gaseous Co(NH3), name: amminecobalt / ωB97M-V//ωB97X-D3(BJ) (remark: not checked against measurements; a ground state's spin is unsure) / adiabatic electron affinity (the anion is in loosely held pieces) 0.35 eV
reaction Ti(cyclo[CCHCHCHCH])(Cp)* → Ti(Cp)* + cyclo[CCHCHCHCH]* on Al-terminated Al3Ti(110) / harmonic transition-state theory on optB88-vdW//rev-vdW-DF2 (remark: the same calculation in rev-vdW-DF2 missed its lab check on barriers) / log10 of the forward rate constant in s⁻¹ (200 °C) 7.5 / log10 of the forward rate constant in s⁻¹ (300 °C) 8.5 / log10 of the forward rate constant in s⁻¹ (400 °C) 9.2 / log10 of the backward rate constant in s⁻¹ (300 °C, per site at unit coverages) 10.9
aqueous half-reaction [Cu(SO3)(H2O)3] + e⁻ ⇌ [Cu(SO3)(H2O)2]⁻ + H2O, ligand, in any protonation state: sulfite / ωB97M-V/SMD//B3LYP-D4 with 12 explicit outer waters (remark: the method's mean absolute error on like measurements is 0.19 V) / standard reduction potential vs SHE 0.16 V
zinc-blende Si0.5Ge0.5, (V_{Ge} + V_{Si}) complex, alloy with ordered site occupancies, energetically preferred defect structure taken separately for each charge / hybrid DFT (HSE06) (remark: the spin is unsure; it may have changed its form; not checked against measurements) / change in formation energy at -2% biaxial strain in the (001) plane in the most favourable orientation (charge -1, Fermi level at the valence band top) -1059 meV / change in formation energy at -1% strain under uniaxial stress along [110] in the most favourable orientation (charge -1, Fermi level at the valence band top) -437 meV
elemental silicon, (B_{Si} + Mn_{i}) complex, charge 0, spin 2, about Cs symmetry, nucleus: B with 4 Si at 2.08 to 2.15 Å and 1 Mn at 2.25 Å, part of the defect, 2.25 Å from the atom with the most spin / hybrid DFT (HSE06) / quadrupole coupling eQVzz/h of ¹¹B -0.55 MHz / field-gradient asymmetry η 0.25 / net spin on the atom (in its Voronoi cell) 0.043 electrons / net s spin on the atom (in its PAW sphere) -0.004 electrons / net p spin on the atom (in its PAW sphere) 0.017 electrons
cyclic C(CH2CH3)(O)CHCCHCHCH adsorbed on the Ru(0001) surface / rev-vdW-DF2 / shortest bond from adsorbate O to surface Ru 1.98 Å / shortest bond from adsorbate C to surface Ru 2.12 Å / longest C-C bond length within the adsorbate 1.55 Å / C-O bond length within the adsorbate 1.43 Å
fluorinated α-phase Al2O3(0001) with 15.3 F per square nanometre, reaction Al* + 3 F* + HCOOH(g) → Al vacancy + AlF2(HCOO)(g) + HF(g) at a top Al atom (originally bonded to 3 O and 3 F), surface unit cell of 1.37 nm² / r2SCAN+rVV10 (remark: this method missed its lab check on which materials etch) / overall reaction energy per atom removed 4.50 eV
Mo(PF3)5* → Mo(PF3)4* + PF3* on Si-terminated tetragonal MoSi2(112) / harmonic transition-state theory on optB88-vdW//rev-vdW-DF2 (remark: the same calculation in rev-vdW-DF2 missed its lab check on barriers) / log10 of the forward rate constant in s⁻¹ (200 °C) 0.6 / log10 of the forward rate constant in s⁻¹ (300 °C) 3.0 / log10 of the forward rate constant in s⁻¹ (400 °C) 4.7
vapor-phase elimination of atomic Cl from NbOCl2 to give NbOCl / PBE0-D3(BJ)//ωB97X-D3(BJ) (remark: not checked against measurements) / bond dissociation energy at 0 K 4.78 eV
decomposition of surface-bound HCN to surface-bound CH and nitrogen adatom on Rh(111) / RPBE//rev-vdW-DF2 (remark: not checked against measurements) / reaction energy (each species adsorbed separately) -0.63 eV
amorphous ZrO2, reaction Zr-O + H2 → Zr-H + H-O of one molecule with one Zr-O bond, at one 2.02 Å bond picked as typical, with the attacked Zr bonded to 7 O, and the leaving O to 3 Zr at angles of 107° and 145° to the bond / transition-state theory on r2SCAN+rVV10 (remark: not checked against measurements; a learned potential made the glass; other bonds change too; includes the molecule's move from another atom, where it may react more easily; the attacked bond doesn't fully break; no tunnelling or back reaction) / log10 of the prefactor in s⁻¹ (including the zero-point term, 25 °C) 12.7 / log10 of the prefactor in s⁻¹ (including the zero-point term, 400 °C) 12.7 / log10 of the prefactor in s⁻¹ (including the zero-point term, 900 °C) 12.7
(La,Nb)-codoped HfO2 in the non-polar Pbcn phase, with La on 3.12% and Nb on 3.12% of cation sites, fully relaxed, single Hf30LaNbO64 SQS / DFT (r2SCAN) (remark: not checked against measurements) / shortest edge of the pseudocubic cell 4.926 Å / middle edge of the pseudocubic cell 5.233 Å / longest edge of the pseudocubic cell 5.747 Å
amorphous oxide with a metal composition of In:Ga:Zn = 3:1:2, In atom (with a share of the trapped electrons; neighbours O at 2.13, 2.17 and 2.30 Å; nearest metal Ga at 2.59 Å; 5.25 Å from the defect) at an O vacancy holding one H (charge -1; as H on metal; the missing O was bonded to 2 In and 1 Ga; nearest metals In at 2.0 Å, In at 2.3 Å, Ga at 2.4 Å, Ga at 3.0 Å and Zn at 3.5 Å) / DFT (r2SCAN) (remark: such values missed their lab check, which had only other elements; a learned potential made the glass; metals trap two of the electrons, and in HSE06 such forms are almost never as stable as charge +1) / quadrupole coupling C_Q of ¹¹⁵In -406 MHz / field-gradient asymmetry η 0.61
monoclinic hafnium(IV) oxide, point defect Ru_{i}, charge -1, spin 1/2, about C1 symmetry, nucleus: Hf with 7 O at 2.04 to 2.24 Å, 4.48 Å from the atom with the most spin / hybrid DFT (HSE06) (remark: hardly checked against measurements for such a metal; this charge is never the stable one; the isotropic part lacks core polarization) / principal ¹⁷⁷Hf hyperfine value (smallest in size) 19.9 MHz / principal ¹⁷⁷Hf hyperfine value (middle in size) 20.1 MHz / principal ¹⁷⁷Hf hyperfine value (largest in size) 25.4 MHz
layered hexagonal (held flat) Zn0.67Mg0.33O with uncompensated vacancies on 2.08% of the O sites, fully relaxed, single Zn32Mg16O47 SQS / DFT (LDA) (remark: not checked against measurements) / energy relative to the wurtzite phase 53.2 meV per formula unit
amorphous phase of InGaZnO4 (270 K/ps quench), In atom (bonded to 5 O; 3.83 Å from the defect) at interstitial H (charge -1; as a hydroxyl; nearest metals Ga at 2.4 Å, In at 2.5 Å, Zn at 2.5 Å, In at 2.8 Å and In at 2.8 Å) / LAK on r2SCAN geometries (remark: such values missed their lab check, which had only other elements; a learned potential made the glass; metals trap two of the electrons, and in HSE06 such forms are almost never as stable as charge +1; includes a lasting rearrangement of the glass) / quadrupole coupling C_Q of ¹¹⁵In 245 MHz
CH2CC on Al/Co-terminated CoAl(110) / rev-vdW-DF2 (remark: this method missed its lab check) / formation energy (against CH4(g) and H2(g)) 3.62 eV
cubic gallium(III) antimonide in F-43m, B substituting for Ga at the (110) antiphase boundary, 0 charge state, referenced to the corresponding site in the bulk / PBEsol on rescaled r2SCAN geometries (VASP) (remark: not checked against measurements) / site energy (1.0 Å from the fault's middle, beside 1 Ga and 3 Sb) -0.194 eV / site energy (3.3 Å from the fault's middle, beside 4 Sb) 0.000 eV
sinoite (disilicon dinitride oxide), point defect Cu_{Si}, charge -2, spin 1/2, about C1 symmetry, nucleus: Si with 1 O at 1.64 Å and 3 N at 1.65 to 1.74 Å, 2.93 Å from the atom with the most spin / PBEsol on HSE06 geometries (remark: the isotropic part lacks core polarization) / isotropic ²⁹Si hyperfine coupling a 5.36 MHz / axial ²⁹Si hyperfine coupling b (A∥ = a + 2b) 0.60 MHz
T-phase (P4mm) PbTiO3 (001) layer between two grounded Pt (001) contacts, 16 cation planes thick, ending in TiO2 below and PbO above, fcc Pt strained to fit the film, abrupt single-domain model / PBEsol on r2SCAN+rVV10 geometries (remark: not checked against measurements; a band edge is near the Fermi level in r2SCAN+rVV10, so carriers may spill into the film) / difference between the polarities in the two interfaces' mean electron barrier (polarized up minus down) 0.31 eV
gas-phase reaction Se(iPr)2 → SeH(iPr) + propene / PBE0-D3(BJ) (remark: not checked against measurements) / reaction enthalpy at 298 K 98.1 kJ/mol / reaction entropy at 298 K and 1 bar 189 J/(mol K)
Br + I system (two neutral atoms in free space), lowest-energy state found, with respect to the isolated atoms / scalar-relativistic CCSD(T) (remark: not checked against measurements) / interaction energy (0.35 Å apart) 7428.8 eV / interaction energy (0.8 Å apart) 566.4 eV / interaction energy (0.9 Å apart) 352.9 eV / interaction energy (1 Å apart) 228.7 eV / interaction energy (1.1 Å apart) 152.7 eV / interaction energy (1.2 Å apart) 103.6 eV
gas-phase dissociation Ga(C5Me5)Me⁺ → Ga(C5Me5) + CH3⁺ / ωB97M-V//ωB97X-D3(BJ) (remark: not checked against measurements) / dissociation energy at 0 K 5.25 eV
MnP-type NiSi in Pnma, He migration by the interstitial mechanism, path: the lowest for long-range travel along one line / RPBE (remark: not checked against measurements) / lowest principal value of the saddle's elastic dipole less the ground state's orientation average (positive if it expands the crystal) 2.3 eV / middle principal value of the saddle's elastic dipole less the ground state's orientation average (positive if it expands the crystal) 4.0 eV / highest principal value of the saddle's elastic dipole less the ground state's orientation average (positive if it expands the crystal) 6.3 eV
Sn_ad on free-standing ML h-BN / rev-vdW-DF2 (remark: not checked against measurements) / formation energy when neutral (from α-Sn) 2.77 eV
zinc-blende carborundum, point defect Ti_{C} / DD-RSH-CAM / distance from the Ti atom to its nearest neighbour, C (charge +3) 2.03 Å / displacement of the Ti atom from the lattice site (charge +3) 1.48 Å / distance from the Ti atom to its nearest neighbour, C (charge +2) 2.06 Å / displacement of the Ti atom from the lattice site (charge +2) 1.43 Å / distance from the Ti atom to its nearest neighbour, C (charge +1) 2.05 Å / displacement of the Ti atom from the lattice site (charge +1) 1.43 Å
bare TiN(100), reaction WF6 → WF5* + F* at a full inhibitor layer of butanethiol (bound by BuSH → C4H9S* + ½ H2; 5.6 per nm²), 1.78 nm² cell / r2SCAN+rVV10 (remark: not checked against measurements; other bonds change too; the inhibitors move aside, over an unknown barrier; the reference layer relaxed to a lower form) / reaction energy (from the separated reactants to the adsorbed products) -0.53 eV
cubic nickel monoaluminide in Pm-3m, one N atom captured by the Al monovacancy, N neighbors: 2 Ni + 3 Al, one Ni relocated (Ni site → Al site), incl. vacancy formation energy, μ(N) from N2(g), μ(Al) from elemental Al / PBEsol on rescaled r2SCAN geometries (remark: not checked against measurements) / solution energy (without zero-point energy) 2.41 eV / solution energy (with zero-point energy from r2SCAN) 2.44 eV
gallium mononitride, (H_{i} + N_{i}) complex, charge 0, C1 symmetry, local vibrational mode: the 6th highest of 8, mostly of atoms other than the defect's H and N / DFT (r2SCAN) (remark: may lie within the host's longitudinal optical band) / harmonic wavenumber 755 cm-1
gas-phase dissociative ionization e⁻ + Ta(NtBu)(NH2)3 → Ta(NtBu)(NH2)2 + NH2⁺ + 2 e⁻ / r2SCAN-D4//ωB97X-D3(BJ) (remark: not checked against measurements) / thermochemical threshold energy at 0 K 15.35 eV
an O vacancy near the interface of amorphous Al2O3 on ZnO(11-20), 5.5 Å into the ZnO from interface 1, total charge +1, reaction: H in the O vacancy → the vacancy + H on a nearby anion / HISS + transition-state theory with a kT/h prefactor (remark: one path at one site in one model; the products have a lower arrangement; not checked against measurements) / log10 of the zero-point-corrected reverse rate per second (at 125 °C) 0.3 / log10 of the zero-point-corrected reverse rate per second (at 400 °C) 5.7
Ge-substituted Pca2₁ Hf0.25Zr0.75O2, 3.12% of cation sites, fully relaxed, single Zr24Hf7GeO64 SQS / r2SCAN+rVV10 (remark: not checked against measurements) / lattice constant a 5.272 Å / lattice constant b 5.041 Å / lattice constant c 5.068 Å